First-principles data

the aqueous oxidation of the Si-Si bond of Si(OH)3-SiH2BH3⁻ (a cluster model of boron-doped silicon) by peracetic acid (3 further explicit waters, etchant at 1 mol/L, an alternative to the lowest path found, one-step oxidation) was studied in ωB97M-V/SMD//B3LYP-D4 (remark: this method missed its lab check), where its Gibbs energy barrier at 25 °C (largest rise from the reactants or any minimum reached first) equals 95.4 kJ/mol.
Within ωB97X-D3(BJ), the gas-phase protolysis Pt(CH3)3Cp + HI → Pt(CH3)3I + CpH is found to have a Pt-C distance (reacting bond in the first reactant) of 2.32 Å, a Pt-C Mayer bond order (reacting bond in the first reactant) of 1.37, a Hirshfeld charge on the Pt in the first reactant of 0.49 e, a H-I distance (reacting bond in the second reactant) of 1.61 Å and a H-I Mayer bond order (reacting bond in the second reactant) of 0.99.
Within HSE06, Li on Ga's site next to Zn on Ga's site in β-Ga2O3 in C2/m (charge 0, spin 1/2, on the Ga site with 4 O at a mean 1.84 Å and the Ga site with 4 O at a mean 1.84 Å, about C1 symmetry, nucleus: O with 2 Ga at 1.85 to 1.96 Å and 1 Zn at 1.94 Å, 2.28 Å from the atom with the most spin) is found to have an isotropic ¹⁷O hyperfine coupling a of -80.8 MHz, an axial ¹⁷O hyperfine coupling b (A∥ = a + 2b) of -53.4 MHz, a quadrupole coupling eQVzz/h of ¹⁷O of 2.01 MHz, a field-gradient asymmetry η of 0.45, a net spin on the atom (in its Voronoi cell) of 0.319 electrons and a net s spin on the atom (in its PAW sphere) of 0.012 electrons.
(CH₃)₂NNH₂* dissociation into N(CH₃)₂* and NH₂* on Br-precovered Mo(110) (5.3 Br/nm²) (1.12 nm² cell) was studied in RPBE//rev-vdW-DF2 (remark: the layer rearranges into a higher form than its reference, and a lower one may exist; the reactant is unbound in this method, so this means little), where its activation barrier from the adsorbed reactant equals 0.50 eV.
Within HSE06, a sodium substitutional on gallium in Al3 Ga1 P4 in P4̄3m, #215 (an ordered alloy) is found to have a highest stable charge of 1 e and a lowest stable charge of -2 e.
the aqueous cleavage of the Si-O bond of Si(OH)F2-OSiH3 (a cluster model of SiO2) by H3PO4 (6 further explicit waters, etchant at 1 mol/L, associative path) was studied in r²SCAN-D4/SMD//B3LYP-D4 (remark: this method missed its lab check; the change with temperature is unreliable), where its log10 of the Eyring rate per bond in s⁻¹ (80 °C, 1 mol/L of etchant) equals 3.9 and its log10 of the Eyring rate per bond in s⁻¹ (160 °C, 1 mol/L of etchant) equals 3.6.
Within HSE06, Li on In's site in InAl3P4 in P-43m (an ordered alloy) is found to have an emission width at 300 K (electron capture at charge -1) of 0.37 eV.
Within r²SCAN, an H atom (neighbours Zn at 1.69 Å (which has 3 O), Zn at 1.75 Å (4 O); nearest O at 2.57 and 2.82 Å) at an O vacancy with one H 4.7 Å away (charge 0; as H on metal; the missing O was bonded to 1 In and 2 Zn; the metals nearest to the vacant site are In at 1.6 Å, Zn at 2.2 Å, Zn at 2.4 Å, Zn at 3.1 Å and Ga at 3.4 Å) in amorphous oxide with a metal composition of In:Ga:Zn = 1:1:2 (remark: not checked against measurements; a learned potential made the glass; it may ionize in a larger cell; this form is never the stable one in HSE06) is found to have an isotropic ¹H hyperfine coupling of 14.3 MHz, a principal ¹H hyperfine value (smallest in size) of 13.5 MHz, a principal ¹H hyperfine value (middle in size) of 14.0 MHz and a principal ¹H hyperfine value (largest in size) of 15.4 MHz.